Crystal; Symmetry; Case; Method; Volume [Å³/atom]
PdPtTe2; Pmmm; ε_[001] = +1.5%, uniaxial; PET-OMat-S (machine-learned potential); 27.3